DFT results

According to LC-ωPBE-D3(BJ)/SMD//B3LYP-D4 with no outer waters, [Ti(H$_2$O)$_6$]³⁺(aq) + NH$_3$(aq) ⇌ [Ti(NH$_3$)(H$_2$O)$_5$]³⁺(aq) + H$_2$O (remark: the same calculation in ωB97M-V/SMD missed its lab check; the method's mean absolute error on like measurements is 8.8 log units) has a log10 of the binding constant at 25 °C of 5.3.
At the DD-PBE0 on r2SCAN geometries level, Ge_i in amorphous Si$_3$N$_4$ (q = +4, midgap Fermi level, mean over the most stable site in each supercell) (remark: not checked against measurements; a learned potential made the glass; the guest binds to a flaw of the glass in some cells) shows a solution energy (against a free Ge atom) of 2.52 eV.
According to r2SCAN meta-GGA, Sn diffusion by exchange with a vacancy in molybdenum disilicide in No. 139 (substituting for Si, as a complex with a vacant Si site) has a Bader charge of Sn (at the transition state) of 0.21 e, a magnetic moment of Sn (at the transition state) of 0.0 μB, a relaxation volume (at the transition state) of 8.6 Å³, a shortest Sn-Si distance (at the transition state) of 2.66 Å and a shortest Sn-Mo distance (at the transition state) of 2.67 Å.
According to LAK on r2SCAN geometries, a Ga atom (bonded to 4 O at 1.83 to 1.92 Å) in amorphous multicomponent oxide with In, Ga and Zn cations in a mole ratio of 1:3:6 (quenched sample no. 4, free of defects) (remark: such values missed their lab check; a learned potential made the glass) has a quadrupole coupling C_Q of ⁷¹Ga of -10.9 MHz.
At the PBEsol on HSE06 geometries level, an Y vacancy in cubic yttria (charge 0, spin 1/2, on the Y site with 6 O at a mean 2.28 Å, about C2 symmetry, nucleus: Y with 6 O at 2.16 to 2.57 Å, 2.57 Å from the atom with the most spin, mean of 2 alike) shows a net spin on the atom (in its Voronoi cell) of -0.001 electrons.
According to ωB97M-V//ωB97X-D3(BJ), the gas-phase dissociation Se(OMe)2⁻ → Se(OMe) + OCH3⁻ (remark: not checked against measurements) has a dissociation energy at 0 K of 1.65 eV.
At the rev-vdW-DF2//r2SCAN+rVV10 level, HCOOH on the bare (110) surface of rutile SnO$_2$ (coverage 0.78 per nm², reacted: split into CHO2 (on Sn) and H (on O), 1 O-H bond opened) (remark: depends on the slab's thickness; other products may be lower) shows a reactive adsorption energy from the gas (negative if exothermic) of -2.56 eV.
At the transition-state theory on r2SCAN-D4//PBE0-D3(BJ) level, the gas-phase reaction SiF3(NHEt) → SiF3(NH2) + C2H4 (remark: not checked against measurements) shows a log10 of the high-pressure rate constant in s⁻¹ (200 °C) of -18.6, a log10 of the high-pressure rate constant in s⁻¹ (300 °C) of -13.0 and a log10 of the high-pressure rate constant in s⁻¹ (400 °C) of -9.0.
At the RPBE//rev-vdW-DF2 level, Mo(NH$_2$)I* dissociation to Mo(NH)I* and H* on the Mo/N termination of β-Mo$_2$N(001) (remark: the program warned about an electronic state) shows an activation barrier from the adsorbed reactant of 1.30 eV.
According to HSE06 hybrid DFT, one excess H2O in molecular or dissociated (2 OH) form in a-InGaZnO (In/Ga/Zn = 1/2/1) (at a site beside a void where it rests at charge 0 as two hydroxyls, with O bonded to Ga at 1.94 Å, Zn at 2.23 Å, In at 2.29 Å, and O bonded to Ga at 2.10 Å, Ga at 2.13 Å, Zn at 2.44 Å, Fermi level at the conduction band minimum, against water vapour) (remark: a learned potential made the glass; not checked against measurements, and a related check on crystals missed; without dispersion; one site in one model) has a formation energy (charge 0) of -0.31 eV.
At the a collision-limit estimate on PBE0-D3(BJ) level, the gas-phase reaction WF3Cl3 → WF2Cl3 + F (remark: not checked against measurements) shows a log10 of an upper bound on the high-pressure rate constant in s⁻¹ (200 °C) of -25.2, a log10 of an upper bound on the high-pressure rate constant in s⁻¹ (300 °C) of -17.8 and a log10 of an upper bound on the high-pressure rate constant in s⁻¹ (400 °C) of -12.5.
According to r2SCAN meta-GGA, Hf on Al's site next to O on N's site in wurtzite AlN in P63mc (in its lowest form at each charge) (remark: not checked against measurements) has a lowest principal value of the elastic dipole (positive if it expands the crystal) (charge -1, Fermi level at the valence band top) of 9.0 eV, a middle principal value of the elastic dipole (positive if it expands the crystal) (charge -1, Fermi level at the valence band top) of 21.3 eV and a highest principal value of the elastic dipole (positive if it expands the crystal) (charge -1, Fermi level at the valence band top) of 21.5 eV.
At the r2SCAN with HSE06 band edges level, a Mg-on-Ge substitution in zinc-blende Ge$_{0.5}$Si$_{0.5}$ (remark: a charge may not be stable; such peaks were too low in GaN) shows an emission peak if radiative (electron capture at charge 0) of 0.57 eV.
According to r2SCAN ΔSCF, an O atom (neighbours Ga at 1.81 Å (which has 4 O), Ga at 1.89 Å (4 O), Zn at 2.04 Å (4 O)) in low-density amorphous structure of InGaZnO$_4$ at 4.75 grams per cubic centimetre (quenched sample no. 4, free of defects) (remark: not checked against measurements; a learned potential made the glass) has a core-level O 1s binding-energy shift (relative to its element's mean in the defect-free film) of -0.23 eV.
At the LAK on r2SCAN geometries level, S-substituted GaAs (F-43m, 1.56% S occupancy on the As site, 3.4×10²⁰ cm⁻³) (periodic dopants in charge state q = 0, undoped lattice parameters from r2SCAN, w/o SOC) (remark: not checked against measurements) shows an energy of the conduction valley at L relative to the band edge (undoped host) of 0.271 eV and a change on doping in the energy of the conduction valley at L relative to the band edge of 0.092 eV.
At the RPBE on rescaled r2SCAN geometries level, cleavage fracture on a (111) plane decorated with Nb_Cu substitutional defects in copper in No. 225 (4.52 Nb atoms/nm² (1 per 4 primitive surface cells), charge-neutral supercell, cleaved between atomic layers 2.06 Å apart) (remark: not checked against measurements) shows a relaxed work of separation (both faces together) of 2.36 J/m².